DFT results

TiBr4* + SiCl3* → TiBr3* + SiBrCl3* step on the (111) surface of C54-phase TiSi2 with Si termination by optB88-vdW//rev-vdW-DF2 (remark: this method puts whole depositions too far uphill) => reaction energy (each species adsorbed separately) 0.68 eV
substitutional Y on the Hf site with a paired O vacancy at the 180° domain boundary on the (010) plane in polar Pca2₁ HfO2, with the tetragonal pattern reversed and the polar layers in register, which is locally Pbca, charge +1, defect at (0, 0, 0) and (0.25, -0.25, 0.25) of the non-polar parent's cell, 3-fold O site, one defect per 53 Å² of wall, wall moving with oxygen staying in its cation tetrahedron by HSE06 on r2SCAN+rVV10 geometries (remark: not checked against measurements; a lower path may be missing; uncorrected for its images' field, which can attract the wall) => barrier for the wall to step through the defect (easier direction) 0.461 eV, barrier for the wall to step through the defect (harder direction) 0.510 eV, highest overall climb for the wall to pass the defect (easier direction) 1.992 eV, highest overall climb for the wall to pass the defect (harder direction) 2.227 eV
amorphous HfO2 with 6.7 OH/nm², pivalic acid adsorbed, 10 Pa gas pressure, 1.19 nm² cell by transition-state theory on ωB97M-V//r2SCAN+rVV10 (remark: not checked against measurements; one patch of a glass that a learned potential made) => log10 of the equilibrium fractional coverage by the intact molecule, ignoring reactions (250 °C) -0.1
gas-phase dissociative ionization e⁻ + SnMe3(CF3) → SnMe3 + CF3⁺ + 2 e⁻ by PBE0-D3(BJ)//ωB97X-D3(BJ) (remark: not checked against measurements) => thermochemical threshold energy at 0 K 11.97 eV
gas-phase dissociative electron attachment e⁻ + TaCl(OEt) → TaCl + OEt⁻ by r2SCAN-D4//ωB97X-D3(BJ) (remark: not checked against measurements; a ground state's spin is unsure) => thermochemical threshold energy at 0 K 4.06 eV
iridium (Ir) (space group Fm-3m, #225), free-standing (110) slab, 1.77 nm thick,, 13 monolayers by PBEsol on rescaled r2SCAN geometries (remark: this method missed its lab check on elements' work functions) => work function 5.04 eV
La-doped, O-deficient tetragonal Hf0.5Zr0.5O2 (P42/nmc) with La on 6.25% of cation sites and compensating vacancies on 1.56% of O sites, on a (001) polar-phase template at -3% epitaxial strain, in its own energetically favored orientation, one Hf15Zr15La2O63 quasirandom configuration by DFT-LDA (remark: the same calculation in r2SCAN+rVV10 missed its lab check; the tetragonal cell is distorted, and is tetragonal only on average; functionals disagree widely) => mean static permittivity (at fixed strain) 34.5, static permittivity normal to the film (at fixed strain, with its fourfold axis along the film's normal) 21.7, lowest principal static permittivity (at fixed strain) 21.7, middle principal static permittivity (at fixed strain) 35.3, highest principal static permittivity (at fixed strain) 46.5
SiGe (F-43m) with Sb on 0.926% of the Ge sites (2.2×10²⁰ cm⁻³), ordered alloy, periodic array of neutral dopants, at the undoped r2SCAN lattice, no spin-orbit coupling by TASK on r2SCAN geometries (remark: not checked against measurements) => dopant scattering potential for electrons (rms matrix element times cell volume, between states 0.38 Å⁻¹ apart and 0.00 eV from the band edge) 45 eV Å³
bare TiN (100) substrate, surface Ti atom (bonded to 5 N, and to I of the adsorbate; level with the adsorbate-free surface's top heavy atom; one of 2 alike) beside intact adsorbed SiH2I2, adsorbed at a surface density of 0.86 × 10¹⁴ per cm² by r2SCAN on r2SCAN+rVV10 geometries (remark: partly dissociated, with a bond stretched by over 18%) => Bader charge of Ti (ground state) 1.85 e, Bader charge of Ti (with the core hole, counting its charge) 1.47 e
non-crystalline InGaZnO4, O atom (bonded to 1 In, 1 Ga and 1 Zn; 3.02 Å from the defect) at an O vacancy (charge 0; the missing O was bonded to 1 In and 3 Zn; nearest metals Zn at 1.7 Å, Zn at 1.9 Å, In at 2.0 Å, Zn at 2.5 Å and Ga at 3.5 Å) by r2SCAN meta-GGA (remark: not checked against measurements; a learned potential made the glass; it may ionize in a larger cell; with the core hole its sign may differ) => initial-state O 1s binding-energy shift (relative to its element's mean in the defect-free film) -0.67 eV, initial-state O 1s binding-energy shift (relative to the same atom without the defect) 0.02 eV
gaseous CuCp(N2) by PBE0-D3(BJ) => shortest Cu-C distance (centre to ligand) 2.170 Å, longest Cu-C distance (centre to ligand) 2.173 Å, Cu-N distance (centre to ligand) 1.784 Å, intrinsic atomic orbital charge on the central Cu 0.90 e, Bader charge on the central Cu 0.64 e
bare Mo(110) surface, N atom (bonded to O, and to 3 Mo of the surface) of intact adsorbed NO, adsorbed at a surface density of 0.89 × 10¹⁴ per cm² by r2SCAN ΔSCF on r2SCAN+rVV10 geometries => core-level N 1s binding energy (from the Fermi level, calibrated to one measured line) 398.04 eV
Si DB with Si_2O backbonding near the interface of HfO2/SiO2/Si(001), 0.5 Å into the Si from interface 4, the lower (001) face of Si against SiO2, total charge 0, reaction: Si• + H2O → Si-OH + H by r2SCAN+rVV10 + transition-state theory with a kT/h prefactor (remark: one path at one site in one model; the released atom ends up bonded, not free; not checked against measurements) => log10 of the zero-point-corrected forward rate per second (at 125 °C) -2.3, log10 of the zero-point-corrected forward rate per second (at 400 °C) 4.2, log10 of the zero-point-corrected reverse rate per second (at 125 °C) -5.1, log10 of the zero-point-corrected reverse rate per second (at 400 °C) 2.5
amorphous InGaZnO_x (In/Ga/Zn molar ratio 5/1/6), O atom (bonded to 2 In and 1 Ga; 2.99 Å from the defect) at an O vacancy holding one H (charge -1; as H on metal; the missing O was bonded to 1 In, 1 Ga and 1 Zn; nearest metals In at 1.7 Å, In at 2.0 Å, In at 2.3 Å, Zn at 2.3 Å and Zn at 3.7 Å) by HSE06 on r2SCAN geometries (remark: such values missed their lab check; a learned potential made the glass; the structure isn't a minimum in HSE06; metals trap two of the electrons, and in HSE06 such forms are almost never as stable as charge +1) => quadrupole coupling C_Q of ¹⁷O -4.48 MHz
Cr–Ir pair (neutral atoms, isolated), lowest-lying state found, unrestricted orbitals by scalar-relativistic r2SCAN (remark: spin-contaminated, so the true ground state's may differ) => net number of unpaired spins (2 Å apart) 3
wz-AlN with a cation-site B concentration of 16.7%, (0001) layer under equibiaxial strain of +1%, one Al40B8N48 special quasi-random cell, domain-wall-free polarity inversion through the h-BN-like layered structure by DFT (PBEsol) (remark: not checked against measurements) => switching barrier 312.5 meV per formula unit, energy of the reversed state relative to the start, with the dopants left in place 1.4 meV per formula unit
pristine W(110), reaction C4H10N* → C4H9N + H* at a full inhibitor layer of butylamine (bound by BuNH2 → C4H10N* + ½ H2; 6.1 per nm²), 1.48 nm² supercell by RPBE//r2SCAN+rVV10 (remark: r2SCAN+rVV10 missed its lab check on layers' densities and losses) => activation barrier 1.28 eV, reaction energy (to the adsorbed products) 0.83 eV, reaction energy (to the separated products) -0.63 eV, desorption energy of the gaseous product -1.46 eV
amorphous Ta2O5 with 4.7 OH/nm², full inhibitor layer of (dimethylamino)trimethylsilane (bound by SiMe3(NMe2) + H* → SiC3H9* + C2H7N), 1.27 nm² supercell, coverage of 3.9 molecules/nm² by r2SCAN+rVV10 (remark: one patch of a glass that a learned potential made; the slab has a lower form) => highest occupied level of the slab (relative to vacuum) -6.34 eV, lowest unoccupied level of the slab (relative to vacuum) -2.58 eV
one added water molecule (whole or as two hydroxyls) in amorphous In-Ga oxide (In:Ga = 3:1), at a site beside a void where it rests at charge 0 as two hydroxyls, with O bonded to Ga at 2.17 Å, In at 2.21 Å, In at 2.29 Å, and O bonded to In at 2.16 Å, In at 2.19 Å, In at 2.35 Å by HSE06 hybrid DFT (remark: a learned potential made the glass; not checked against measurements, and a related check on crystals missed; one site in one model) => energy as two hydroxyls less that as the whole molecule -1.46 eV
EtSH adsorbed on bare GaN(10-10), coverage 1.01 per nm², intact by r2SCAN+rVV10 (remark: at best metastable, as a reacted form is lower in r2SCAN+rVV10) => shortest bond from adsorbate S to surface Ga 2.46 Å, largest change in S-C bond length on adsorption 0.014 Å
Ce-substituted HfO2 (monoclinic, P21/c) with a Ce cation fraction of 3.12%, cell and ions relaxed to zero stress, single Hf31CeO64 SQS cell by DFT-LDA => mean static permittivity (at fixed strain) 17.9, lowest principal static permittivity (at fixed strain) 14.7, middle principal static permittivity (at fixed strain) 18.5, highest principal static permittivity (at fixed strain) 20.5
aluminium nitride (AlN), substitutional As on the N site, charge +2, spin 1, about Cs symmetry, nucleus: Al with 4 N at 1.85 to 2.15 Å, 1 As at 2.49 Å and 3 Al at 2.62 Å, 2.49 Å from the atom with the most spin by DD-PBE0 on HSE06 geometries => quadrupole coupling eQVzz/h of ²⁷Al 16.1 MHz, net spin on the atom (in its Voronoi cell) 0.044 electrons
cobalt disilicide (CoSi2) (space group Fm-3m, #225), 1/2[1-10](111) slip, short-spacing cut, adjacent atomic layers separated by 0.77 Å by PBEsol on r2SCAN geometries (remark: not checked against measurements) => unstable stacking fault energy (relaxed only along the normal) 3174 mJ/m²
breaking of the Si-C bond in a cluster model of SiC or SiCO, Si(OH)3-CH2SiH3, through acid hydrolysis with H3O⁺ in water, explicit solvation by 4 extra waters, 1 molar etchant, direct channel, not via an adduct by r2SCAN-D4/SMD//B3LYP-D4 (remark: this method missed its lab check; probably too high, as the hydronium must stay beside the bond) => Gibbs energy barrier at 25 °C (largest rise from the reactants or any minimum reached first) 142.6 kJ/mol, log10 of the Eyring rate per bond in s⁻¹ (25 °C, 1 mol/L of etchant) -12.2